[DFT-PBEsol] Sc2InGaO6 (space group R3), neutral Ga-on-In antisite, 40-atom cell, from the pure elements: E_form = -0.6 eV
[RPBE] Ni₃IrGe₂Si₂ (space group I4mm) (remark: doubtful: it includes the strain energy of another functional's geometry): alloy formation enthalpy from the Pmm2 parent compounds Ni₂GeSi and Ir₂GeSi = -32.22 meV per atom